First-principles data

Cr<sub>2</sub>MgO<sub>5</sub> (space group #63), using the MgV<sub>2</sub>O<sub>5</sub> cell parameters by r²SCAN+rVV10 -> total magnetic moment per atom 0.50 Bohr magnetons per atom
F<sub>6</sub>HfMn (space group #225) by PBEsol -> total magnetic moment per atom 0.62 Bohr magnetons per atom
NiCu3 (space group Pm-3m), on the lattice of PtCu3 by LDA -> total magnetic moment per atom 0.00 Bohr magnetons per atom
FeNiP (space group #189), shear strain of +5.4% between the [11-20] and [0001] directions by r2SCAN -> total magnetic moment per atom 0.74 Bohr magnetons per atom
CrFe<sub>4</sub>Pd (space group #216) by PBEsol (remark: doubtful) -> total magnetic moment per atom 0.97 Bohr magnetons per atom
CoCrCu<sub>2</sub>O<sub>4</sub> (space group #12), under biaxial strain of +2.4% in the (001) plane by PBEsol+SOC -> total magnetic moment per atom 0.00 Bohr magnetons per atom
MnFePd (space group I4mm) by r2SCAN (remark: not the ground state) -> total magnetic moment per atom 2.42 Bohr magnetons per atom
NdCu2Ge2 (space group I4/mmm) by rMS-RPBEl -> total magnetic moment per atom 0.64 Bohr magnetons per atom
FeNbO<sub>6</sub>Pb<sub>2</sub> (space group #123) by r²SCAN+rVV10 -> total magnetic moment per atom 0.48 Bohr magnetons per atom
Ni3Sn-type InNi<sub>3</sub>, -2.4% strain applied along the [1-100] axis by HSE06 (remark: doubtful: the cell isn't fully relaxed) -> total magnetic moment per atom 0.62 Bohr magnetons per atom
Mn<sub>2</sub>Mo (space group #139) by r²SCAN+SOC (remark: doubtful) -> total magnetic moment per atom 1.67 Bohr magnetons per atom
Hg<sub>3</sub>Mn<sub>5</sub>S<sub>8</sub> (space group #156) by EV93 (remark: not the ground state) -> total magnetic moment per atom 1.56 Bohr magnetons per atom
FePtCoNi5 (space group P4/mmm) by LDA -> total magnetic moment per atom 0.98 Bohr magnetons per atom
GaInMo<sub>2</sub>O<sub>8</sub> (space group #44) by LDA -> total magnetic moment per atom 0.10 Bohr magnetons per atom
Mn3Fe2 (space group P4/mmm) by r2SCAN (remark: doubtful: it relaxed to a cell whose proportions differ from the given one's by over 8%) -> total magnetic moment per atom 2.47 Bohr magnetons per atom
AgCo<sub>2</sub>MnN (space group #123) by PBEsol+SOC -> total magnetic moment per atom 1.18 Bohr magnetons per atom